SnSi2O6 [C2, no. 5] by DFT-PBE → average electron effective mass 0.61 mₑ